Computed values

the gas-phase reaction Ru(dmpd)2 → Ru(CH3C(CH2)CHC(CH2)CH2)(dmpd) + H (dmpd: 2,4-dimethylpentadienyl) was studied in PBE0-D3(BJ) (remark: not checked against measurements), where its ΔH_298K of reaction equals 374.7 kJ mol⁻¹ and its entropy change on reaction at a temperature of 298 K and a pressure of 1 bar equals 123 J/(mol K).

Within optB88-vdW//PBE0-D3(BJ), the gas-phase reaction Zr(CH3)2Cp2 → Zr(CH3)2Cp + Cp (remark: not checked against measurements) is found to have a ΔH_298K of reaction of 413.5 kJ mol⁻¹.

the gas-phase reaction SiF3N(CH3)2 → SiF3N(CH2)(CH3) + H was studied in r2SCAN-D4//PBE0-D3(BJ) (remark: not checked against measurements), where its ΔH_298K of reaction equals 372.5 kJ mol⁻¹.

Within PW6B95-D3(BJ)//ωB97X-D3(BJ), the gas-phase formation of MoO₂ClI and HI from MoO₂I₂ and HCl by protonolysis (remark: the same calculation in ωB97M-V missed its lab check on transition metals' reaction enthalpies) is found to have a 298 K reaction enthalpy of 3.8 kJ mol⁻¹.